Compound, Space group, Functional, Remark, top zone-centre optical mode [cm^-1]
Au2PdSn, I-4m2, MACE-MPA-0 (machine-learned potential), without LO-TO splitting, 125
Zr2SSe3, Pmn21, PET-MAD-S 1.6+D3(BJ) (machine-learned potential), without LO-TO splitting, 308
Ta2NbVN4, P-6m2, DFT (PBEsol), without LO-TO splitting, 634
Na2ScO6I, R-3, DFT (PBEsol), without LO-TO splitting, 791